Computed values

1. GaMe3 adsorbed on bare diamond(100), with symmetric dimers (2×1), non-dissociative adsorption, θ = 0.99 nm⁻²: r2SCAN+rVV10 (remark: partly dissociated, with a bond stretched by over 18%; at best metastable, as a reacted form is lower in r2SCAN+rVV10) shortest bond from adsorbate Ga to surface C 2.17 Å, shortest bond from adsorbate C to surface C 1.56 Å, largest change in Ga-C bond length on adsorption 0.373 Å